Calculated properties

Cl6RbScV (space group P-31c)
functional: r2SCAN+U+rVV10
Sc–Cl nearest-neighbor distance: 2.49 Å
V–Cl nearest-neighbor distance: 2.49 Å
Rb–Cl nearest-neighbor distance: 3.23 Å

AgC4Mn3O12 (space group R32)
functional: r2SCAN+U
C–O nearest-neighbor distance: 1.28 Å
Mn–O nearest-neighbor distance: 2.07 Å
Ag–O nearest-neighbor distance: 2.48 Å